{"compound": "La3SiN4F", "space_group": "Pnma", "system": "gap: HSE06, wavelength: 365, pitch: 164, height: 292", "method": "an index that was given by hand", "remark": "with an index that was given by hand", "zone efficiency of a planar lens at 365 nm [%]": 80, "film refractive index at 365 nm": 2.45, "film k at 365 nm": 0.01}